formula	space group	system	functional	theoretical band gap [eV]	experiment
Li2MgZnN2	R3m	-	DFT (r2SCAN)	1.88	-
NaCaMgInBr6	R3	-	DFT (LDA)	3.05	-
ZrNbSb	I4/mmm	-1% biaxial strain in the (100) plane	DFT-PBEsol	0.00	-
In2GaBi3	I-4m2	on the lattice of In2GaSb3	r²SCAN+SOC	0.00	-
Lu3AlC	Pm-3m	on the lattice of Sc3AlC	SCAN+rVV10	0.00	-
InSbS3	C2/m	-	sX-LDA	1.36	-
L12 Pt3Al	-	+0.8% biaxial strain in the (110) plane	hybrid DFT (HSE06)	0.00	-
H2SeCl	P1	at 2 GPa	rVV10	2.32	-
KLiS	P63/mmc	-	hybrid DFT (HSE06)	3.79	-
Sc2GaN3	P-3m1	-0.5% biaxial strain in the (0001) plane	PBE0-1/3	3.22	-
ZnPd2Si2	C2/m	-	hybrid DFT (HSE06)	0.00	-
ordered ZnS0.5Te0.5	P3m1	+3% uniaxial strain along [0001]	sX-LDA	0.78	unstrained ZnS0.5Te0.5 (alloy): band gap = 2.36 eV
MgAl2O4	Cmcm	-	evGW0@r²SCAN	8.65	-
Ta3NbAsBi3	Cm	-	hybrid DFT (HSE06)	0.00	-
CuInGa4S8	P-42m	on the lattice of CuInGa4Se8	hybrid DFT (HSE06)	1.51	-
RuCo2NiSi8	P4/mmm	+3% biaxial strain in the (001) plane, other dimensions held	hybrid DFT (HSE06)	0.00	-
In4As2NP	Cm	at 2 GPa	DFT (LDA)	0.00	-
RbKAu2SeS	Amm2	-	TPSSh	2.65	-
TiGa	P4/mmm	-	DFT-PBEsol	0.00	-
ordered ZrIn0.5Al0.5	P4/mmm	-	HISS	0.00	-
LaLu3O6	Pmn21	+1% biaxial strain in the (100) plane	r²SCANh	3.73	-
Nb5Mo3	P4/mmm	at 1.5 GPa	hybrid DFT (HSE06)	0.00	-
In2AlGaB2As6	P1	on the lattice of In2AlGaB2P6	hybrid DFT (HSE06)	0.87	-
Sc2CCl2	R-3m	-	optB88-vdW	0.86	-